Calculated properties

1. elementary step CH3NHCCH2* + * → CH2CNHCH2* + H* on Co(0001): harmonic transition-state theory on RPBE//rev-vdW-DF2 log10 k_f(200 °C) in s⁻¹ 2.6, log10 k_f(300 °C) in s⁻¹ 4.4, log10 k_f(400 °C) in s⁻¹ 5.7, log10(k_rev/s⁻¹) at 300 °C, per site at unit coverages 6.1
2. single Ru adatom on Mo(110) with In in a quarter of its top layer: transition-state theory on r2SCAN+rVV10 (remark: not checked against measurements; the added element's arrangement is assumed; the prefactor is assumed, and may be tenfold off) site-exchange rate per path with a top-layer atom, 25 °C 9e-21 s⁻¹, site-exchange rate per path with a top-layer atom, 100 °C 2.8e-14 s⁻¹, site-exchange rate per path with a top-layer atom, 250 °C 6.9e-07 s⁻¹, site-exchange rate per path with a top-layer atom, 400 °C 0.0086 s⁻¹
3. conversion of adsorbed CH3CH(CH2)NC and adsorbed oxygen into adsorbed CH3C(CH2)NC and adsorbed OH on Ni(111): RPBE//rev-vdW-DF2 activation energy relative to the separately adsorbed reactants 0.97 eV
4. hydrogen-terminated 4H-SiC (000-1) with bilayer-height steps, reaction SiH2(g) + H* → SiH3* (insertion in a surface bond) at a surface Si atom at a step's edge, 2.62 nm² slab cell: ωB97M-V//r2SCAN+rVV10 with a CCSD(T) cluster correction (remark: not checked against measurements; a structure isn't fully relaxed) adsorption energy prior to reaction, negative for binding -0.92 eV, reaction energy relative to the separated reactants -2.38 eV
5. wz-AlN:Mg,Mo with 12.5% Mg and 4.17% Mo as percentages of all cation sites, σ = 0, single SQS configuration, Al40Mg6Mo2N48: DFT (PBEsol) longitudinal acoustic velocity along c (open circuit) 9.52 km s⁻¹
6. gas-phase dissociative electron attachment e⁻ + SiMe3(iPr) → SiMe3 + iPr⁻: B2GP-PLYP-D3(BJ)//ωB97X-D3(BJ) (remark: not checked against measurements) thermodynamic threshold energy at 0 K 3.89 eV
7. MoCl5* + Si* -> MoCl4* + SiCl* step on the Si-terminated Mo3Si(110) slab: harmonic transition-state theory on optB88-vdW//rev-vdW-DF2 (remark: the same calculation in rev-vdW-DF2 missed its lab check on barriers; a lower path, on which other bonds change too, may exist) base-10 logarithm of the per-site forward rate constant in s⁻¹ at 200 °C and unit coverages 6.0, base-10 logarithm of the per-site forward rate constant in s⁻¹ at 300 °C and unit coverages 7.2, base-10 logarithm of the per-site forward rate constant in s⁻¹ at 400 °C and unit coverages 8.1, log10(k_rev/s⁻¹) at 300 °C, per site at unit coverages 3.6
8. elementary step MoO2Cl2* + SiH3* → MoO2Cl* + SiH3Cl* on Si-terminated tetragonal MoSi2(112): harmonic transition-state theory on rev-vdW-DF2 (remark: this method missed its lab check on barriers; only an estimate, as no saddle converged) base-10 logarithm of the per-site forward rate constant in s⁻¹ at 200 °C and unit coverages -21.1, base-10 logarithm of the per-site forward rate constant in s⁻¹ at 300 °C and unit coverages -15.1, base-10 logarithm of the per-site forward rate constant in s⁻¹ at 400 °C and unit coverages -10.8
9. wz-GaN:Li,Nb with 8.33% Li and 8.33% Nb as percentages of all cation sites, zero external stress, single Ga40Li4Nb4N48 SQS cell, lowest-lying free (unconstrained) switching path found, 48-f.u. cell: HSE06 on r2SCAN+rVV10 geometries calculated VBM–CBM gap (at the transition state) 2.0 eV
10. dissociative electron attachment to gas-phase CrO2Cl yielding O⁻ and CrOCl: r2SCAN-D4//ωB97X-D3(BJ) (remark: not checked against measurements) thermodynamic threshold energy at 0 K 3.63 eV
11. clean α-Al2O3(0001), Cl atom (bonded to Al of the surface) of reacted GeCl4 (split into Cl3Ge (on Al and O) and Cl (on Al)), coverage = 0.73/nm2: HSE06 ΔSCF on r2SCAN+rVV10 geometries (remark: its lab check passed, but had no case like this; other products may be lower) Cl 2p3/2 XPS peak position on a binding-energy scale zeroed at the adsorbate-free surface's vacuum level and calibrated with one measured line 202.82 eV
12. amorphous InGaZnO4 of low density (5.53 g/cm³), Zn atom (neighbours O at 1.80, 1.88 and 2.20 Å; nearest metal Zn at 2.90 Å; 2.41 Å from the defect) at an O vacancy (charge +2; the missing O was bonded to 2 Ga and 3 Zn; nearest metals Zn at 2.1 Å, Ga at 2.2 Å, Zn at 2.4 Å, Zn at 2.4 Å and Ga at 2.8 Å): HSE06 ΔSCF on r2SCAN geometries (remark: not checked against measurements; a learned potential made the glass; includes a lasting rearrangement of the glass; without the cell's charged background, about 0.2 eV higher per unit of positive charge) XPS chemical shift ΔE_b of the Zn 2p level relative to its mean in the defect-free film 0.98 eV